First-principles data

According to HSE06 on r2SCAN geometries, an O atom (bonded to 2 In and 1 Ga at 1.86 to 2.27 Å) in amorphous phase of In-Ga-Zn-O with 1:3:2 cation stoichiometry (defect-free, quenched sample 5) (remark: such values missed their lab check; a learned potential made the glass) has a NQCC C_Q for ¹⁷O of 4.77 MHz.
According to r2SCAN with semicore states, an O atom (bonded to 1 In, 1 Ga and 1 Zn at 1.82 to 2.17 Å) in amorphous In-Ga-Zn oxide (In:Ga:Zn = 1:1:2) (defect-free, quenched sample 1) (remark: such values missed their lab check; a learned potential made the glass) has a NQCC C_Q for ¹⁷O of 5.43 MHz.
At the LAK on r2SCAN geometries level, an O atom (bonded to 1 Ga and 2 Zn at 1.83 to 1.93 Å) in amorphous phase of In-Ga-Zn-O with 2:1:1 cation stoichiometry (defect-free, quenched sample 3) (remark: such values missed their lab check; a learned potential made the glass) shows a NQCC C_Q for ¹⁷O of 4.45 MHz.
According to LAK on r2SCAN geometries, an O atom (bonded to 2 In, 1 Ga and 1 Zn; 3.98 Å from the defect) at an O vacancy (charge +2; the missing O was bonded to 1 In and 2 Ga; nearest metals Ga at 2.1 Å, In at 2.2 Å, Ga at 2.4 Å, Zn at 3.0 Å and Ga at 3.0 Å) in amorphous InGaZnO4 (cooled at 270 K/ps) (remark: such values missed their lab check; a learned potential made the glass; includes a lasting rearrangement of the glass) has a NQCC C_Q for ¹⁷O of 3.23 MHz.
At the r2SCAN level, an O atom (bonded to 1 In and 2 Ga; 3.31 Å from the defect) at an O vacancy holding two H (charge 0; as two H on metals; the missing O was bonded to 3 In; nearest metals In at 1.9 Å, In at 2.2 Å, In at 2.3 Å, Zn at 2.9 Å and Zn at 3.2 Å) in amorphous phase of In-Ga-Zn-O with 4:2:3 cation stoichiometry (remark: such values missed their lab check; a learned potential made the glass) shows a NQCC C_Q for ¹⁷O of 5.44 MHz and an EFG asymmetry parameter η of 0.40.
At the r2SCAN with semicore states level, an O atom (bonded to 3 In and 1 Ga at 2.12 to 2.22 Å) in amorphous ternary oxide containing indium and gallium in a mole ratio of 1 to 1 (defect-free, quenched sample 2) (remark: such values missed their lab check; a learned potential made the glass) shows a NQCC C_Q for ¹⁷O of 3.08 MHz.
According to HSE06 on r2SCAN geometries, an O atom (bonded to 2 Ga and 1 Zn at 1.81 to 1.99 Å) in amorphous In-Ga-Zn oxide (In:Ga:Zn = 2:2:1) (defect-free, quenched sample 8) (remark: such values missed their lab check; a learned potential made the glass) has a NQCC C_Q for ¹⁷O of 5.20 MHz.
At the LAK on r2SCAN geometries level, an O atom (bonded to 3 In and 1 Zn at 1.93 to 2.28 Å) (the lower in coupling of 2 such) in amorphous phase of In-Ga-Zn-O with 5:1:3 cation stoichiometry (defect-free, quenched sample 1) (remark: such values missed their lab check; a learned potential made the glass) shows a NQCC C_Q for ¹⁷O of 1.20 MHz.
At the HSE06 on r2SCAN geometries level, an O atom (bonded to 2 In and 1 Ga; 3.10 Å from the defect) at an O vacancy holding one H (charge +1; as H on metal; the missing O was bonded to 1 In and 2 Ga; nearest metals Ga at 1.7 Å, In at 2.2 Å, Ga at 2.4 Å, Ga at 2.7 Å and Ga at 3.5 Å) in amorphous ternary oxide containing indium and gallium in a mole ratio of 3 to 1 (remark: such values missed their lab check; a learned potential made the glass) shows a NQCC C_Q for ¹⁷O of -4.89 MHz.
According to r2SCAN, an O atom (bonded to 1 In, 1 Ga and 1 Zn; 3.72 Å from the defect) at an O vacancy (charge +2; the missing O was bonded to 1 In and 2 Ga; nearest metals In at 1.8 Å, Ga at 1.9 Å, Ga at 2.2 Å, Ga at 3.5 Å and Zn at 3.7 Å) in amorphous phase of In-Ga-Zn-O with 1:2:1 cation stoichiometry (remark: such values missed their lab check; a learned potential made the glass; includes a lasting rearrangement of the glass) has a NQCC C_Q for ¹⁷O of 5.03 MHz and an EFG asymmetry parameter η of 0.60.
At the LAK on r2SCAN geometries level, an O atom (bonded to 3 In and 1 Zn at 2.12 to 2.19 Å) in amorphous In-Zn oxide (In:Zn = 1:3) (defect-free, quenched sample 4) (remark: such values missed their lab check; a learned potential made the glass) shows a NQCC C_Q for ¹⁷O of 3.76 MHz.
At the LAK on r2SCAN geometries level, an O atom (neighbours Zn at 1.86 Å (which has 4 O), Zn at 1.87 Å (3 O), Zn at 1.95 Å (4 O); 2.81 Å from the defect) at an O vacancy holding two H (charge 0; as two H on metals; the missing O was bonded to 4 Zn; nearest metals Zn at 1.7 Å, Zn at 1.8 Å, Zn at 2.8 Å, Zn at 2.9 Å and Zn at 3.7 Å) in amorphous ternary oxide containing gallium and zinc in a mole ratio of 1 to 5 (remark: such values missed their lab check; a learned potential made the glass) shows a NQCC C_Q for ¹⁷O of 3.80 MHz and an EFG asymmetry parameter η of 0.57.